First-principles data

compound	symmetry	theory	average volume per atom [Å³/atom]
La1 O6 Ta1 Ti1	P-31c	r²SCAN	14
Zn7 Zr6	R-3m	PBEsol	17